Simulation summary

compound & symmetry & method & enthalpy of formation [eV per atom] \\
\hline
GaNi4La & No. 65 & PET-OMat-S (machine-learned potential) & -0.4 \\
Sc2LaF3At6 & No. 8 & HSE06+D3(BJ) & -2.4 \\